Calculated properties

Zr4IrGa [I422]
functional: HSE12s
density of states within about 0.2 eV of the Fermi level: 0.663 states/eV per atom

MgLaGa2 [P4/mmm]
functional: LDA
remark: doubtful
mean Fermi velocity: 5.324 10⁵ m/s

ordered Mg0.5Zn0.5O [P-6m2], P = 4 GPa
functional: r²SCAN
change in volume: -2.510 %

CaPdAuAg [I-4m2]
functional: PET-MAD-S 1.6 (machine-learned potential)
elastic constant C44: 43.09 GPa
Poisson's ratio (Hill average): 0.366
longitudinal speed of sound in a polycrystal: 3.386 km/s
transverse speed of sound in a polycrystal: 1.557 km/s
elastic Debye temperature: 196.5 K

LuInSe2 [R3m]
functional: OFR2
calculated smallest direct gap: 1.772 eV

Te2As2S [R-3m], P = 1 GPa
functional: HSE06+D3(BJ)
calculated smallest direct gap: 0.811 eV

Ni2GaSb [P-6m2], fixed Ni2SnSb cell
functional: r2SCAN+rVV10
density of states within about 0.2 eV of the Fermi level: 0.548 states/eV per atom
mean Fermi velocity: 6.339 10⁵ m/s

HfZr2Ti3Nb3Pd3 [Cmm2]
functional: PET-OMat-S (machine-learned potential)
energy of formation: -0.3 eV/atom

LuCo2Ge2 [I4/mmm], [001] axis strained uniaxially by +3%
functional: r²SCAN
lattice constant a: 3.845 Å
lattice constant c: 10.29 Å
density: 9.561 g/cm³
mean distance to the nearest neighbour: 2.448 Å
shortest distance from Ge to its first shell of neighbours: 2.307 Å
longest distance from Ge to its first shell of neighbours: 2.595 Å

ordered PbGe0.75Sn0.25 [R3m]
functional: HSE12
volume: 33 Å³/atom

La2Te3 [R-3c]
functional: r²SCAN
density: 5.264 g/cm³
mean distance to the nearest neighbour: 3.211 Å
lattice constant a: 8.151 Å
lattice constant c: 21.73 Å
mean distance from the La site to its 6 nearest neighbours: 3.239 Å
measured: La2Te3 (Th3P4-defect structure, I-43d): density = 6.6 g/cm³

MgPt2Ga [P4/mmm]
functional: PET-MAD-S 1.6 (machine-learned potential)
lowest optical phonon at the zone centre (negative if imaginary): 63.56 cm⁻¹

CsCuAlF6 [C2], on the lattice of CsAgAlF6
functional: PBEsol+D3
largest spin moment on one atom: 0.709 μB

Pd2Cu2InSn [I4mm], +1.6% biaxial strain in the (110) plane, other dimensions held
functional: r²SCAN
lowest optical phonon at the zone centre (negative if imaginary): 66.94 cm⁻¹

YTeBr [Pmmn]
functional: r2SCAN+D3(BJ)
mean electron mass: 1.08 m_e

Cs3K2AgSb2 [R-3m], -1.5% biaxial strain in the (0001) plane
functional: HSE
calculated smallest direct gap: 1.970 eV
energy relative to the unstrained cell: 2.245 meV/atom
mean in-plane stress, positive in tension: -0.586 GPa